(111)-oriented copper with 9.1 × 10¹⁴ fluorine atoms/cm² added to its bare surface, recoil ejection of F from the surface, outermost surface F, 3-fold coordinated to Cu, one run after a 4.12 eV kick straight out along the normal, lateral cell area 0.66 nm², 0 K
functional: r²SCAN molecular dynamics
force on F at 8.55 fs (positive back toward the surface): 2.77 eV/Å
force on F at 19.05 fs (positive back toward the surface): 2.24 eV/Å
force on F at 33.12 fs (positive back toward the surface): 1.01 eV/Å
force on F at 47.94 fs (positive back toward the surface): 0.44 eV/Å
force on F at 67.54 fs (positive back toward the surface): 0.23 eV/Å